Computed values

| Crystal | Space group | System | Method | Remark | Result |
|---|---|---|---|---|---|
| wurtzite zinc oxide | - | V(Zn)–Si(Zn) center, q = 0 | r2SCAN | such values missed their lab check, which had only other elements | initial-state Zn 2p binding-energy shift from the perfect crystal (one atom 2.7 Å from the defect's centre, the lower in value of 2 sorts there) 0.11 eV; initial-state Zn 2p binding-energy shift from the perfect crystal (one atom 2.7 Å from the defect's centre, the higher in value of 2 sorts there) 0.19 eV; initial-state Zn 2p binding-energy shift from the perfect crystal (one atom 2.8 Å from the defect's centre) 0.13 eV; initial-state Zn 2p binding-energy shift from the perfect crystal (mean over 2 atoms 3.6 Å from the defect's centre) -0.34 eV; initial-state Zn 2p binding-energy shift from the perfect crystal (mean over 2 atoms 4.2 Å from the defect's centre) -0.39 eV; initial-state Zn 2p binding-energy shift from the perfect crystal (one atom 4.3 Å from the defect's centre, the lower in value of 2 sorts there) -0.39 eV |
| the reaction SiHN(CH3)2* → N(CH3)2* + SiH* on Co/Si-terminated CoSi(100) | - | - | r2SCAN+rVV10//rev-vdW-DF2 | not checked against measurements; the slab's lower magnetic state isn't used | reaction energy (each species adsorbed separately) 0.33 eV |
| clean InP(110) | - | reaction Si (adatom) + In (top layer) → Si (top layer) + In (adatom) (an adatom's exchange into the top layer), 1.47 nm² cell | RPBE//r2SCAN+rVV10 | not checked against measurements | activation barrier 0.26 eV; reverse barrier 1.71 eV |
| β-Ga2O3 | C2/m | vacancy of Ga, on the Ga site with 4 O neighbours at a mean 1.84 Å, net spin 1 μB at charge 0 and 2 μB at charge -1, in a metastable form at charge 0 | DD-r2SCAN | one charge is never the lowest (negative U); may be a broken-symmetry spin state; such values missed their lab check | vertical emission energy if radiative (electron capture at charge 0) 2.06 eV; vertical photoionization energy (electron release from charge -1) 4.91 eV |
| the gas-phase reaction Sn(NEtMe)2 → Sn(NHMe)(NEtMe) + C2H4 | - | - | r2SCAN-D4//PBE0-D3(BJ) | not checked against measurements | activation enthalpy at 298 K (one step) 251.7 kJ/mol |
| InGaZnO₄ in the amorphous state | - | In atom (with a share of the trapped electrons; neighbours O at 2.08, 2.10 and 2.11 Å; nearest metal In at 2.95 Å; 6.15 Å from the defect) at an O vacancy holding one H (charge -1; as H on metal; the missing O was bonded to 3 In; nearest metals In at 1.9 Å, In at 2.0 Å, In at 2.2 Å, Zn at 3.0 Å and In at 3.1 Å) | r2SCAN | such values missed their lab check, which had only other elements; a learned potential made the glass; it may ionize in a larger cell; metals trap two of the electrons, and in HSE06 such forms are almost never as stable as charge +1 | quadrupole coupling C_Q of ¹¹⁵In 124 MHz; field-gradient asymmetry η 0.25 |
| CH₃O* on Rh(111) | - | - | RPBE//rev-vdW-DF2 | the same calculation in rev-vdW-DF2 missed its lab check | formation energy (against CH4(g), H2O(g) and H2(g)) 1.68 eV |
| hydrogenated amorphous silicon carbide (SiC:H) with 42% H (modelled as Si40C44H60) | - | reaction Si-Si + H2O → Si-OH + H-Si of one molecule with one Si-Si bond, at one 2.41 Å bond picked as typical, with the attacked Si bonded to 3 C and 1 Si, and the leaving Si to 3 C and 1 Si at angles of 100°, 104° and 118° to the bond | r2SCAN+rVV10 | this method missed its lab check on reaction energies; the glass is a bond-switching model | free energy of reaction (each gas at 1 bar, 25 °C) 0.24 eV; free energy of reaction (each gas at 1 bar, 400 °C) 0.89 eV; free energy of reaction (each gas at 1 bar, 900 °C) 1.71 eV |
| Si- and Sn-codoped o-HfO₂ (Pca2₁), Si at 3.12% and Sn at 3.12% of the cation sublattice | - | no applied stress, random alloy modelled by one Hf₃₀SiSnO₆₄ SQS, single-domain, axis convention: 1 the longest axis, 3 parallel to P on the fluorite-referenced branch | PBEsol | not checked against measurements | elastic constant C11 320 GPa; elastic constant C22 378 GPa; elastic constant C33 379 GPa; elastic constant C23 128 GPa; elastic constant C13 95 GPa; elastic constant C12 122 GPa |
| the aqueous cleavage of the Ta-O bond of TaO(OH)2-OTaO(OH)2 (a cluster model of Ta2O5) by acid hydrolysis with H3O⁺ | - | 3 further explicit waters, etchant at 1 mol/L, hydrolysis | ωB97M-V/SMD//B3LYP-D4 | this method missed its lab check; the metal has fewer neighbors than in many solids, so may react far more easily than its film; the metal may hold too few waters; ωB97M-V's barriers on metals are below measured ones; forms with a further bridge, which can be much lower, were left out | gas-phase electronic part of the Gibbs energy barrier at 25 °C 120.4 kJ/mol; continuum solvation part of the Gibbs energy barrier at 25 °C -43.1 kJ/mol; zero-point part of the Gibbs energy barrier at 25 °C -1.3 kJ/mol; thermal enthalpy part of the Gibbs energy barrier at 25 °C -2.8 kJ/mol; entropic (-TΔS) part of the Gibbs energy barrier at 25 °C 4.6 kJ/mol |
| Pt adatom on the Pt₂Si(101) surface terminated by Pt atoms (bulk space group I4/mmm) | - | unreconstructed surface, lowest-energy termination | RPBE | not checked against measurements; this ideal face wouldn't be stable in equilibrium | effective formation energy (against the bulk, stoichiometric crystal at 300 °C) 1.16 eV |
| SiO2 on Si(001) (model 2) | - | Si atom (bonded to 5 O at 1.65 to 1.84 Å; 1.8 Å from the defect's centre; 2.3 Å into the amorphous SiO2 from the interface) at an O dangling bond (backed by one Si) (charge -1; 2.6 Å into the amorphous SiO2 from the interface) in a stack | PBEsol ΔSCF on HSE06 geometries | atoms' shifts narrowly missed their lab check; one small model of the interface; the frozen core made Si's shifts 12% too large in test molecules; includes this model's interface dipole | core-level Si 2p binding-energy shift (relative to the mean line inside the Si without the defect) 2.42 eV; initial-state part of the Si 2p shift (relative to the mean line inside the Si without the defect) 0.50 eV; final-state (screening) part of the Si 2p shift (relative to the mean line inside the Si without the defect) 1.92 eV |
| a-SiO₂ (4.1 OH/nm²) | - | reaction O-H* + HfCp(NMe2)3 → O-Hf(NMe2)3* + CpH (HfCp(NMe2)3 = (cyclopentadienyl)tris(dimethylamido)hafnium), at a gas pressure of 10 Pa, in a 1.45 nm² simulation cell | transition-state theory on rev-vdW-DF2//r2SCAN+rVV10 | this method missed its lab check on sticking probabilities; a lower path may exist; includes a surface proton's move; one patch of a glass that a learned potential made; the slab has a lower form; with estimated vibrations | log10 of the net rate per site in s⁻¹, ignoring competing reactions (150 °C) -11.4; log10 of the net rate per site in s⁻¹, ignoring competing reactions (250 °C) -10.2; log10 of the net rate per site in s⁻¹, ignoring competing reactions (350 °C) -9.3; log10 of the net rate per site in s⁻¹, ignoring competing reactions (450 °C) -8.7 |
| diamond cubic silicon | Fd3̄m, No. 227 | Asᵢ center, charge 0, spin 1/2, about Cs symmetry, nucleus: Si with 4 Si at 2.31 to 2.38 Å, 2.83 Å from the atom with the most spin, mean of 2 alike | r2SCAN on HSE06 geometries | the isotropic part lacks core polarization | isotropic ²⁹Si hyperfine coupling a -26.4 MHz; axial ²⁹Si hyperfine coupling b (A∥ = a + 2b) -1.39 MHz |
| Ag | Fm-3m | Ti migration by the vacancy mechanism, path: the lowest for long-range travel, on Ag's site, paired with a vacancy of Ag | r2SCAN | a doubtful electronic state | migration barrier 0.66 eV |
| the gas-phase dissociative electron attachment e⁻ + InMe2(NSi2H6) → InMe(NSi2H6) + CH3⁻ | - | - | ωB97M-V//ωB97X-D3(BJ) | not checked against measurements | thermochemical threshold energy at 0 K 2.70 eV |
| first transition state for H₃PO₄-assisted hydrolysis of the B–N bond in B(OH)₂-NHSiH₃ (SiBN cluster model) in aqueous solution | - | 3 further explicit waters, etchant at 1 mol/L, associative path; at this point: B-O forms | B3LYP-D4/C-PCM | - | B-N distance (bond to the leaving group) 1.557 Å; magnitude of the imaginary frequency 172 cm-1; B-O distance (forming bond) 2.043 Å; angle between the forming bond and the bond to the leaving group 95 degrees |
| Cl/Si₀.₅Ge₀.₅(100)-(2×1) at a coverage of one Cl on each dimer atom | - | etch step (*Ge)2SiCl2 + HCl(g) → (*Ge)SiCl3 + *GeH (HCl breaking the Si-Ge back bond; once the site has reacted with 1 HCl), reacting Si: initial d(Si-Cl) = 2.05, 2.07 Å, d(Si-Ge) = 2.40, 2.41 Å, 2.41 Å bond broken, 1.22 nm² supercell | RPBE//r2SCAN+rVV10 | r2SCAN+rVV10 missed its lab check on barriers; includes the strain of a crowded layer; one random arrangement of the alloy | activation barrier (from the adsorbed state) 1.97 eV; transition-state energy (relative to the separated reactants) 2.05 eV; overall barrier (largest rise from any state to a later one) 2.05 eV |
| HF₂⁻ attack on SiH(GeH₃)F–H (molecular model of SiGe) in water with rupture of the Si–H bond | - | with 3 extra explicit water molecules and 1 M etchant, via an associative route | PBE0-D3(BJ)/SMD//B3LYP-D4 | this method missed its lab check; in ωB97M-V/SMD it lies below a neighboring minimum, so is no barrier from that side | Gibbs energy of the first transition state relative to the separated reactants (Si-F forms and H transfer, 25 °C) 27.5 kJ/mol |
| clean molybdenum (110) surface | - | reaction FC6H4NH2 → C6H5FN* + H* (by N-H scission), surface cell area 1.12 nm² | r2SCAN+rVV10 | this method missed its lab check on barriers | activation barrier (from the adsorbed state) 0.90 eV; transition-state energy (relative to the separated reactants) -2.38 eV |
| single gas-phase pair of neutral Rb and In atoms | - | lowest unrestricted SCF solution located | scalar-relativistic r2SCAN | - | net number of unpaired spins (0.3 Å apart) 2; net number of unpaired spins (0.35 Å apart) 2; net number of unpaired spins (0.4 Å apart) 2; net number of unpaired spins (0.45 Å apart) 4; net number of unpaired spins (0.5 Å apart) 4; net number of unpaired spins (0.6 Å apart) 4 |
| interstitially incorporated Zn in amorphous CaMgSi₂O₆ | - | charge state q = 0, lowest-energy site per supercell, averaged over supercells | r2SCAN | this method missed its lab check; a learned potential made the glass | distance from Zn to its nearest atom 2.02 Å |
| amorphous mixed oxide of indium, gallium and zinc in the atomic proportions 2:3:1 | - | Ga atom (neighbours O at 1.81, 1.84 and 1.91 Å; nearest metal Ga at 3.04 Å; 1.77 Å from the defect) with the most spin in its sphere at an O vacancy (charge +1; the missing O was bonded to 1 In and 2 Ga; nearest metals Ga at 1.8 Å, Ga at 2.0 Å, In at 2.3 Å, Ga at 3.4 Å and Zn at 3.6 Å) | r2SCAN | a learned potential made the glass; this form is never the stable one in HSE06 | net s spin on the atom (in its PAW sphere) 0.099 electrons; net p spin on the atom (in its PAW sphere) 0.097 electrons; net d spin on the atom (in its PAW sphere) 0.006 electrons |
| N₂O on the bare (111) surface of bixbyite In₂O₃ | - | associative (non-dissociative) adsorption at 0.56 nm⁻² | r2SCAN+rVV10 | - | net Bader charge on the adsorbate -0.01 e; vacuum level shift on adsorption -0.12 eV |